Task: estimate the HSE result for a neutral Si vacancy in K2SiAs2 in Ibam (30-atom cell, from the pure elements) (remark: doubtful: it includes the strain energy of another functional's geometry).
Answer: defect formation energy 3.0 eV

Task: estimate the r²SCAN+rVV10 result for Cr_Zn⁰ (3-fold site) in CrZnSF5 in #1 (pure-element reservoirs, 32-atom supercell) (remark: doubtful: it includes the strain energy of another functional's geometry).
Answer: defect formation energy -0.9 eV